Computed values

r²SCAN predicts that indium vacancy with 2 incorporated hydrogen atoms near the interface of amorphous HfO2 on amorphous In2O3 (distance from interface 1 into the amorphous In2O3: 3.0 Å) (remark: one site in one model; one charge is only metastable; the glass itself may hold the carrier; includes a wider rearrangement of the stack; a broken-symmetry spin state; the same calculation in HSE06 missed its lab check) has a transition level above valence band of amorphous In2O3 (+4/+3) of -0.20 eV.